At the HSE06@PBE level, a nanosheet of WSeTe (P63mc, no. 186) (2-layer) shows a computed band gap of 1.3 eV.